Simulation summary

Formula	Space group	System	Method	Remark	Calculated energy band gap [eV]
Co4P4Se3S	R3	-	WC	-	0.96
CO2 phase III	-	at 6 GPa	DD-RSH-CAM	-	11.82
V3Cr3Sb2	R32	on the lattice of V3Mo3Sb2	MGGAC	doubtful	0.00
ScRhSnAl4	P4/mmm	+1% biaxial strain in the (100) plane, other dimensions held	PBEsol	-	0.00